Calculated properties

## alpha-Al2O3 (space group No. 167), Cl incorporated on the O sublattice next to Cl incorporated on the O sublattice, charge 0, atom: Al with 4 O at 1.78 to 1.93 Å and 2 Cl at 2.28 to 2.30 Å, 2.3 Å from the defect
r2SCAN ΔSCF results
remark: such values missed their lab check, which had only other elements; less sure, as charge may have moved towards the hole
core-level Al 2p binding-energy shift (relative to the perfect crystal): 0.18 eV
final-state (screening) part of the Al 2p shift (relative to the perfect crystal): -0.16 eV

## wurtzite AlN (space group P63mc), As on Al's site, charge -2, atom: Al with 5 N at 1.93 to 2.08 Å, 4.6 Å from the defect
PBEsol ΔSCF on r2SCAN geometries results
remark: such values missed their lab check, which had only other elements
core-level Al 2p binding-energy shift (relative to the perfect crystal): -0.80 eV